a free-standing (100) film of 8 cation layers cut from anatase (I41/amd) TiO2, at +2% biaxial strain, bare
functional: r2SCAN+rVV10
remark: not checked against measurements
in-plane stress along the 3.85 Å cell edge in the bulk crystal at the same strain (tensile positive): 6.85 GPa
in-plane normal stress of the equally strained bulk transverse to the 3.85 Å lattice vector (positive in tension): 4.20 GPa
σ<sub>12</sub> magnitude for bulk material strained to match the film (axis 1 along the 3.85 Å cell edge, axis 2 in-plane): 0.00 GPa
longitudinal surface stress along the 3.85 Å edge of the surface cell (negative if compressive): 2.31 N/m
surface stress σ<sub>s</sub> perpendicular to the 3.85 Å cell vector (negative if compressive): 1.15 N/m
magnitude of the surface shear stress along the 3.85 Å cell edge: 0.00 N/m